Computed values

Zr₄GeC₂As (#187), (11-20) facet, t_film = 6.7 Å by PET-OMat-S (machine-learned potential) => γ_surf 1.77 J/m²
FeRh₃Al₂ (#123), (101) facet, t_film = 8.4 Å by PBEsol => net magnetic moment μ 0.71 Bohr magnetons per atom
Ta₂Ir₂Au (#127) by HSE06 => enthalpy of formation -0.54 eV atom⁻¹
Ba₄LaRu₃O₁₂ (#12) by r2SCAN => density of electronic states g(E) within roughly 0.4 eV on either side of the Fermi level 0.315 states/eV per atom, spin polarization around the Fermi energy -31.27 %, maximum local spin moment 1.401 μ_B
TaS2H (R3m), sheet, 1 layer by LDA => computed band-gap energy 2.55 eV
Rb₂AgCl₇ (#12), (010) facet, t_film = 10.3 Å by r²SCAN+D3(BJ)-ATM => E_vac − E_VBM 7.18 eV
LiF2H (R-3m) by PBEsol => computed maximum gap around the Fermi energy 8.093 eV, computed energy gap between occupied and unoccupied states 8.093 eV
černýite (Cu₂CdSnS₄), Te_Cu center, site fraction 1/8 by PBEsol (remark: doubtful) => substitution energy E_sub 2.31 eV
Cu₃Sn (#194), Ca_Sn center, site fraction 1/6 by mBEEF (remark: doubtful: it includes the strain energy of another functional's geometry) => substitution energy E_sub 0.33 eV
AgBiOSe (#129), (101) facet, t_film = 11.0 Å by HSEsol+SOC => E_vac − E_VBM 5.36 eV
K₄AgAuP₂ (#12), neutral P_Ag center, cell size N_atoms = 32 by r2SCAN => computed maximum gap around the Fermi energy 1.086 eV, computed energy gap between occupied and unoccupied states 1.086 eV
RhCoCu2Al6 (P3m1), (11-20) surface, 4.1 Å film by PET-OMat-S (machine-learned potential) => γ_surf 1.40 J/m²
AuZn₂Ga, (110)-oriented slab, thickness ≈ 7 Å by LDA => work function Φ 4.72 eV
Cd₃SbBr₃ (#6), Hg_Cd center (site 1 of 3), site fraction 1/12 by r2SCAN => a-axis length 7.401 Å, b 4.785 Å, unit-cell parameter c 7.389 Å, average nearest-neighbor distance at the 4-coordinate dopant site 2.983 Å, volume change per atom -1.436 %
Pd₂CuSn₄ (#166) by PET-OMAD-S (machine-learned potential) (remark: without LO-TO splitting) => highest phonon wavenumber at q = 0 (without LO–TO splitting) 223 cm-1
V₂Cr₂Al₅ (#71) by PET-OMat-S (machine-learned potential) (remark: doubtful: the cell and its end members may not have kept one structure) => alloy formation enthalpy from the I4/mmm parent compounds V₄Al₅ and Cr₄Al₅ 9.683 meV per atom
CsAsF4 (C2), (100) surface, 15.2 Å film by HSEsol+SOC => CBM depth below vacuum 1.55 eV
gamma TiAl, Ag_Al center, site fraction 1/16 by LDA => density of electronic states g(E) within roughly 0.4 eV on either side of the Fermi level 0.935 states/eV per atom
K₂TlVSe₄ (#121), (001) facet, t_film = 19.1 Å by PBEsol => computed minimum direct band gap 0.903 eV
Zr₅Si₃N (#193), Ge_Si center, site fraction 1/12 by LDA => density of electronic states g(E) within roughly 0.4 eV on either side of the Fermi level 0.451 states/eV per atom
RhPt₄, (110)-oriented slab, ~9 Å thick ({210} of the parent cubic lattice), outermost Pt replaced by Co by PBEsol+SOC => net magnetic moment μ 0.66 Bohr magnetons per atom
ordered Mg₀.₇₅Cd₀.₂₅Se (#215) by r²SCAN+D3(BJ)-ATM => reciprocal of the direction-averaged inverse hole effective mass 0.493 m_e, alloy formation enthalpy from the F-43m parent compounds CdSe and MgSe 0.963 meV per atom
ordered MoSe₀.₅Te₁.₅ (#10), two-dimensional (2D) nanosheet, layer count 2 by WC => computed minimum direct band gap 1.042 eV
Ni₂Si₃ (#194), neutral Va_Ni center, 40-atom simulation cell, Si-rich chemical potentials by BLYP (remark: doubtful: it includes the strain energy of another functional's geometry) => energy of formation 1.07 eV
LiIrBi₂O₆ (#146) by HSE06 => density of electronic states g(E) within roughly 0.4 eV on either side of the Fermi level 0.300 states/eV per atom
Zr₃AuC (#63), (110) facet, t_film = 9.7 Å by PBEsol => γ_surf 2.19 J/m²
rock-salt YN, Sr_Y center, site fraction 1/27 by r2SCAN => a-axis length 4.910 Å, average nearest-neighbor distance at the 6-coordinate dopant site 2.575 Å, volume change per atom 0.835 %
Cs3GaF6 (R-3), (11-20) surface, 6.7 Å film by PBEsol => CBM depth below vacuum 1.43 eV
Ti2Ni-type Hf₂Rh, Nb_Hf center (6-fold site), site fraction 1/16 by HSE06 => substitution energy E_sub 0.70 eV
A15 Nb₃Ir, Lu_Nb center, site fraction 1/24 by rev-vdW-DF2 (remark: doubtful: it includes the strain energy of another functional's geometry) => substitution energy E_sub 0.53 eV
PdAuIn₂ (#164), (10-10) facet, t_film = 7.3 Å by PBEsol => work function Φ 3.95 eV
NbSe₂ (#187), La_Nb center (site 1 of 3), site fraction 1/12 by rVV10 => substitution energy E_sub 0.09 eV